compound	system	method	remark	solution energy (taking up monoclinic HfO2 and giving off monoclinic ZrO2) [eV per Hf]
free-standing (001) slab of polar orthorhombic (Pca21) ZrO2 with 6 cation layers	polar axis c, 1×2 cell, with 2 × (OH⁻ added on the positive face and H⁺ added on the negative face), doped with 1 Hf for Zr per 53 Å² cell, dopants in the outermost cation layer at the polarization's negative face	r2SCAN+rVV10	not checked against measurements	0.059